Simulation summary

Calculations on a missing N atom in sinoite (Si₂N₂O) (charge +2, spin 1/2, about C1 symmetry, nucleus: Si with 1 O at 1.62 Å and 3 N at 1.71 to 1.75 Å, 2.91 Å from the atom with the most spin) with DD-PBE0 on HSE06 geometries (remark: this charge is never the stable one; the isotropic part lacks core polarization) yield an isotropic part of the ²⁹Si hyperfine tensor of -12.8 MHz and an A_dip(²⁹Si) (A∥ = A_iso + 2A_dip) of -1.30 MHz.
Calculations on the reaction MoO2Cl2 → MoO2Cl* + Cl* at a full inhibitor layer of trimethoxy(propyl)silane (bound by Si(nPr)(OMe)3 → SiC6H15O3* + ½ H2; 1.8 per nm²), less one molecule per cell, on bare Pt(111) surface (supercell area of 1.67 nm²) with r2SCAN+rVV10 (remark: not checked against measurements) yield a ΔE_r for forming the adsorbed products from the non-interacting reactants of -2.34 eV.